{"compound": "C4 Hf1 Si1 Ti6", "space_group": "P-6m2, No. 187", "method": "HSE06 hybrid DFT", "calculated band-gap energy [eV]": 0.00}
{"compound": "C1 N4 Sn2", "space_group": "Aea2, No. 41", "system": "uniaxially strained by -1.2% along [001]", "method": "DD-RSH-CAM", "calculated band-gap energy [eV]": 3.93}
{"compound": "ordered HgS0.4Se0.2Te0.4", "space_group": "C2/m, No. 12", "system": "fixed Sn5S2SeTe2 cell", "method": "r2SCAN meta-GGA", "calculated band-gap energy [eV]": 0.00}
{"compound": "N3 Sc2 Y1", "space_group": "Cmcm, No. 63", "system": "fixed Sc2InN3 cell", "method": "HSE06 hybrid DFT", "calculated band-gap energy [eV]": 0.84}
{"compound": "TlGaCl2F4", "space_group": "C2/m", "method": "CAM-B3LYP", "calculated band-gap energy [eV]": 5.53}
{"compound": "Ga5N2P2Sb", "space_group": "R3m", "method": "r2SCAN meta-GGA", "calculated band-gap energy [eV]": 0.00}
{"compound": "SiTe2", "space_group": "Ibam", "method": "HSE12s", "calculated band-gap energy [eV]": 0.75}
{"compound": "As1 Cd1 P1 Sn1", "space_group": "I212121, No. 24", "system": "(100)-plane biaxial strain: +2%", "method": "r2SCAN+D3(BJ)-ATM", "calculated band-gap energy [eV]": 0.26}